crystal & symmetry & functional & volume per atom [Å^3/atom] \\
\hline
TaMo & Cmmm & DFT (r2SCAN) & 16.7 \\